First-principles data

Crystal & Space group & System & Theory & Remark & Ideal shear strength (ISS) taken as the first peak in true stress [GPa] & Engineering shear strain γ$_{m}$ corresponding to the stress maximum [%] & Change in ideal shear strength relative to the pure host [%] \\
\hline
AlN & P6$_{3}$mc & periodically ordered alloy containing 1 Sc_Al per 4 Al lattice sites, WZ, Al$_{3}$ScN$_{4}$ cell, P3m1, net charge 0, full Sc (0001) planes, pure shear on the (10$\bar{1}$0)[$\bar{1}$2$\bar{1}$0] slip system, other σ$_{ij}$ relaxed & r2SCAN & not checked against measurements; earlier instabilities weren't tested & 13.9 & 21 & -30.3 \\
Si & Fd$\bar{3}$m & periodically ordered alloy containing 1 B_Si per 16 Si lattice sites, Si$_{15}$B (F$\bar{4}$3m), uncharged cell, pure shear stress on (111) along [11$\bar{2}$], other stresses zero & r2SCAN & not checked against measurements; earlier instabilities weren't tested & 9.64 & 35 & 1.9 \\